Computed values

Crystal, Space group, System, Theory, Remark, Result
Rb2Sb2SSe3, "P1, No. 1", "potassium dopant on a rubidium site (next to 1 S and 5 Se), 1 out of 8", hybrid DFT (HSE06), -, unit-cell edge length a 6.809 Å; lattice constant b 6.964 Å; lattice parameter c 7.154 Å; average nearest-neighbor distance at the 6-coordinate dopant site 3.436 Å; lattice volume change on a per-atom basis -1.161 %
Co2Pt2Ni3, R-3m, "Fe substituting for Ni (next to 6 Co and 6 Ni), 16.7% Fe", DFT (PBEsol), -, D(E) averaged from about 0.4 eV below to about 0.4 eV above EF 1.289 states/eV per atom; degree of spin polarisation around EF -59.62 %; net μ_spin per cell 14.1 Bohr magnetons; maximum site-projected spin moment 2.568 Bohr magnetons
Mg3Ag4Al, "I4/mmm, No. 139", "cadmium dopant on a magnesium site (14-fold site), 1 out of 15", DFT (r2SCAN), -, substitution energy 0.3 eV
CrCo3, -, "slab model of the (0001) surface, film thickness ~8 Å", PBEsol+SOC, doubtful, calculated bandgap 0.0 eV
Sc7Ge2Te2 (010) surface, "Imm2, No. 44", film thickness 6.9 Å, DFT (r2SCAN), -, average nearest-neighbor distance 2.756 Å; film thickness (nucleus to nucleus) 5.677 Å; minimum atomic pair distance r_min 2.629 Å
KBiSTe (11-20) surface, "R3m, No. 160", film thickness 8.6 Å, SG4, -, valence band maximum below the vacuum level 4.3 eV
RbPtO6I, P312, "(11-20) surface, 5.2 Å film", r2SCAN+D3(BJ), -, electron affinity χ 4.7 eV
In3AlP2Sb2, Fmm2, "neutral In-on-Al antisite, 32-atom cell, from the pure elements", hybrid DFT (HSE06), doubtful: it includes the strain energy of another functional's geometry, E_form 0.5 eV
Ga3AlN3P, Pm, "neutral Ga vacancy (site 1 of 3), 32-atom cell", hybrid DFT (HSE06), "doubtful: the moment doesn't fit the electron count, so bands are partly filled on this k-mesh", calculated largest spacing between adjacent energy levels near the Fermi level 0.401 eV; calculated HOMO-LUMO energy gap ΔEHL 0.000 eV; net μ_spin per cell 0.500 Bohr magnetons; maximum site-projected spin moment 0.175 Bohr magnetons
Ca2ZnNAs (100) surface, "P2_1/m, No. 11", film thickness 12.7 Å, DFT (r2SCAN), -, average nearest-neighbor distance 2.230 Å; film thickness (nucleus to nucleus) 10.52 Å; minimum atomic pair distance r_min 1.907 Å
IrCo4Ni3 (11-20) surface, "P3m1, No. 156", film thickness 5.1 Å, HSE12s, doubtful, workfunction 4.4 eV
YNb2Al4, I4/mmm, "Ta substituting for Nb, 1 in 8", DFT (PBEsol), -, D(E) averaged from about 0.4 eV below to about 0.4 eV above EF 0.596 states/eV per atom
V3Te, "Pm-3n, No. 223", "chromium dopant on a vanadium site, 1 out of 24", SevenNet-0 (machine-learned potential), -, substitution energy 0.4 eV
LaRuFeP2 (100) surface, "I-4m2, No. 119", film thickness 7.8 Å, DFT (r2SCAN), -, workfunction 4.2 eV
CdHg3Se3Te, "R3m, No. 160", "bismuth dopant on a mercury site, 1 out of 12", DFT (r2SCAN), doubtful, substitution energy 0.8 eV
Zr4Sb2AsP, P-3m1, "(11-20) surface, 9.6 Å film", vdW-DF-C09, -, workfunction 3.8 eV